Calculated properties

formula	case	method	remark	result
densified SiO2 glass	one Ne atom, most favorable site in one cell, center to nearest glass atom 2.63 Å before insertion, shortest contact after insertion 2.71 Å for Ne–O, no thermal motion	r²SCAN+rVV10	the glass is a bond-switching model	Bader charge of Ne -0.03 e; largest displacement of an atom of the glass 0.09 Å; strain energy of the glass 0.01 eV
Al2O3 in the amorphous state	one Ne atom, at the TS, bottleneck of one cell, ring = 6 Al + 6 O, d(bottleneck center–nearest atom) = 0.68 Å in the unperturbed host, guest–host d_min = 2.17 Å for Ne···O	r²SCAN+rVV10	a learned potential made the glass; bonds of the glass change	Bader charge of Ne -0.06 e; largest displacement of an atom of the glass 1.72 Å; strain energy of the glass 2.40 eV; strain energy that stays once the gas is removed 1.90 eV
organosilicate glass (SiCOH) with 25% of its bridges as Si-CH2-Si (Si32C16O48H32 model)	one Ne atom, at the TS, bottleneck of one cell, ring = 7 Si + 7 O, d(bottleneck center–nearest atom) = 2.46 Å in the unperturbed host, guest–host d_min = 2.57 Å for Ne···O	r²SCAN+rVV10	the glass is a bond-switching model	Bader charge of Ne -0.02 e; largest displacement of an atom of the glass 0.13 Å; strain energy of the glass 0.04 eV
a-C:H network whose H atomic fraction is 36% (represented by C96H54)	one Ne atom, most favorable site in one cell, center to nearest glass atom 2.42 Å before insertion, shortest contact after insertion 2.48 Å for Ne–H, no thermal motion	r²SCAN+rVV10	the glass is a bond-switching model	Bader charge of Ne -0.03 e; largest displacement of an atom of the glass 0.06 Å; strain energy of the glass 0.00 eV
TiO2 in the amorphous state	one Ne atom, at the TS, bottleneck of one cell, ring = 5 Ti + 5 O, d(bottleneck center–nearest atom) = 1.34 Å in the unperturbed host, guest–host d_min = 2.27 Å for Ne···O	r²SCAN+rVV10	a learned potential made the glass; bonds of the glass change; the top is approximate, as no saddle converged	Bader charge of Ne -0.06 e; largest displacement of an atom of the glass 0.95 Å; strain energy of the glass 1.21 eV
hydrogenated amorphous silicon carbonitride (SiCN:H) with 21% H (modelled as Si46N32C26H28)	one Ne atom, at one cell's bottleneck, in a ring of 8 Si, 4 C and 4 N atoms, centred 1.64 Å from the nearest atom of the undisturbed glass, closest contact Ne to H 1.97 Å, at the transition state	r²SCAN+rVV10	the glass is a bond-switching model; the top is approximate, as no saddle converged	Bader charge of Ne -0.05 e; largest displacement of an atom of the glass 0.33 Å; strain energy of the glass 0.23 eV
organosilicate glass (SiCOH) with one methyl group to each Si (modelled as Si22C22O33H66)	one Ne atom, at one cell's bottleneck, centred 1.44 Å from the nearest atom of the undisturbed glass, closest contact Ne to H 2.37 Å, at the transition state	r²SCAN+rVV10	the glass is a bond-switching model	Bader charge of Ne -0.03 e; largest displacement of an atom of the glass 1.37 Å; strain energy of the glass 0.15 eV
fluorosilicate glass (SiOF) with 7% F (modelled as Si36F8O68)	one Ne atom, at one cell's lowest site, centred 2.93 Å from the nearest atom of the undisturbed glass, closest contact Ne to O 2.94 Å, at rest	r²SCAN+rVV10	the glass is a bond-switching model	Bader charge of Ne -0.02 e; largest displacement of an atom of the glass 0.01 Å; strain energy of the glass 0.00 eV
amorphous Si36N22C28H54 (SiCN:H, [H] = 39 at.%)	one Ne atom, at the transition state in the bottleneck of one simulation cell, centered 2.17 Å from the nearest atom of the unperturbed glass, shortest contact Ne···H 2.28 Å	r²SCAN+rVV10	the glass is a bond-switching model	Bader charge of Ne -0.03 e; largest displacement of an atom of the glass 0.19 Å; strain energy of the glass 0.02 eV
trigonally bonded (sp²) a-BN	one Ne atom, most favorable site in one cell, center to nearest glass atom 3.01 Å before insertion, shortest contact after insertion 3.07 Å for Ne–B, no thermal motion	r²SCAN+rVV10	the glass is a bond-switching model; bonds of the glass change; counted from a lower form of the glass	Bader charge of Ne -0.02 e; largest displacement of an atom of the glass 1.51 Å; strain energy of the glass 0.00 eV
Si4O5N2 in the amorphous state	one Ne atom, most favorable site in one cell, center to nearest glass atom 2.85 Å before insertion, shortest contact after insertion 2.87 Å for Ne–O, no thermal motion	r²SCAN+rVV10	a learned potential made the glass	Bader charge of Ne -0.02 e; largest displacement of an atom of the glass 0.02 Å; strain energy of the glass 0.00 eV